GGA-PBEsol run on Mo3NiB3 (space group Cmcm, orthorhombic), niobium atom occupying a molybdenum lattice site (Nb_Mo) (15-fold site), 1 in every 18 substituted finished: substitutional energy = -0.59 eV
BEEF-vdW run on 6R-tantalum disulphide, cerium atom occupying a tantalum lattice site (Ce_Ta) (site 2 of 2), 1 in every 8 substituted finished: D(E) averaged from about 0.4 eV below to about 0.4 eV above EF = 0.610 states/eV per atom
GGA-PBEsol run on CsKSe5 (space group Cm, monoclinic), neutral vacant cesium site (Va_Cs), simulation box of 28 atoms finished: average outward displacement of the defect's nearest neighbors = -0.073 angstrom, largest atomic shift in the host crystal = 0.296 angstrom
HSE run on CaCrO3, (001) film, about 8 Å thick, with Se for the outermost O (remark: doubtful) finished: EA = 5.45 eV